According to optB88-vdW//r2SCAN+rVV10, the reaction O-H* + Hf(NMe2)4 → O-Hf(NMe2)3* + HNMe2 (Hf(NMe2)4 = tetrakis(dimethylamido)hafnium) at a full inhibitor layer of (3-aminopropyl)triethoxysilane (bound by APTES + H* → SiC7H18NO2* + C2H6O; 1.7 per nm²) on amorphous HfO$_2$ with 6.7 OH/nm² (simulation cell cross-section 1.19 nm²) (remark: not checked against measurements; from a constrained structure, not a true saddle; one patch of a glass that a learned potential made; the true top may be higher) has an apparent activation energy relative to the separated reactants of 0.33 eV and an activation energy E$_a$ referenced to the adsorbed state of 1.52 eV.